formula & symmetry & functional & result \\
\hline
rhombohedral HfK₃S₈Sc₃ & R3̄m & DFT (r2SCAN) & first-neighbor distance r(Hf–S) 2.57 Å; first-neighbor distance r(Sc–S) 2.59 Å; first-neighbor distance r(K–S) 3.15 Å \\
Hf4GaGeC2 & P-6m2 & DFT (r2SCAN) & first-neighbor distance r(Hf–C) 2.27 Å; first-neighbor distance r(Hf–Ge) 2.86 Å; first-neighbor distance r(Hf–Ga) 2.92 Å \\
monoclinic Br₄FeRb & P2₁/m & r2SCAN+U+rVV10 & first-neighbor distance r(Fe–Br) 2.35 Å; first-neighbor distance r(Rb–Br) 3.46 Å \\
orthorhombic In₃LaMgRu & Pmma & DFT (r2SCAN) & first-neighbor distance r(La–Ru) 2.60 Å; first-neighbor distance r(Mg–Ru) 2.69 Å; first-neighbor distance r(Ru–In) 2.85 Å \\
C10H14Cu2N4O8 & P-1 & r2SCAN+rVV10 & first-neighbor distance r(O–H) 0.97 Å; first-neighbor distance r(N–H) 1.03 Å; first-neighbor distance r(C–H) 1.08 Å; first-neighbor distance r(C–O) 1.26 Å; first-neighbor distance r(C–N) 1.31 Å; C–C nearest-neighbor distance 1.39 Å \\
triclinic C₁₄H₁₁CdClN₄S & P1̄ & r2SCAN+rVV10 & first-neighbor distance r(C–H) 1.07 Å; first-neighbor distance r(C–N) 1.17 Å; first-neighbor distance r(C–S) 1.63 Å; first-neighbor distance r(Cd–N) 2.28 Å; first-neighbor distance r(Cd–Cl) 2.59 Å \\
TiRh4In3 & I4/mmm & DFT (r2SCAN) & first-neighbor distance r(Rh–In) 2.71 Å; first-neighbor distance r(Ti–Rh) 2.71 Å \\
NaAm3TaO6 & R-3c & DFT (r2SCAN) & first-neighbor distance r(Ta–O) 2.02 Å; first-neighbor distance r(Na–O) 2.38 Å; first-neighbor distance r(Am–O) 2.46 Å \\
HfCuIn2 & P4/mmm & DFT (r2SCAN) & first-neighbor distance r(Cu–In) 2.99 Å; first-neighbor distance r(Hf–In) 2.99 Å \\
tetragonal Al₆MoNb & P4/mmm & DFT (r2SCAN) & Al–Al nearest-neighbor distance 2.70 Å; first-neighbor distance r(Mo–Al) 2.70 Å; first-neighbor distance r(Nb–Al) 2.70 Å \\
AgBiTeO6 & P-31c & DFT (r2SCAN) & first-neighbor distance r(Te–O) 1.95 Å; first-neighbor distance r(Bi–O) 2.13 Å; first-neighbor distance r(Ag–O) 2.46 Å \\
rhombohedral SbSe₂ & R3̄m & r2SCAN+rVV10 & first-neighbor distance r(Sb–Se) 2.77 Å \\
orthorhombic Al₄MgS₇ & Pmn2₁ & DFT (r2SCAN) & first-neighbor distance r(Al–S) 2.23 Å; first-neighbor distance r(Mg–S) 2.43 Å \\
Nb2CoGe & P21/m & DFT (r2SCAN) & first-neighbor distance r(Co–Ge) 2.41 Å; first-neighbor distance r(Nb–Co) 2.53 Å \\
cubic Ca₃Co₄Si₄ & I4̄3m & DFT (r2SCAN) & first-neighbor distance r(Co–Si) 2.25 Å; first-neighbor distance r(Ca–Si) 2.90 Å \\
tetragonal AuBaGa₂Pd & P4/nmm & DFT (r2SCAN) & first-neighbor distance r(Pd–Ga) 2.55 Å; first-neighbor distance r(Au–Ga) 2.68 Å; first-neighbor distance r(Ba–Pd) 3.44 Å \\